Computed values

At the r²SCAN level, Ca₆Cr₂N₆H (#148) shows a net spin moment of 0.00 Bohr magnetons per atom.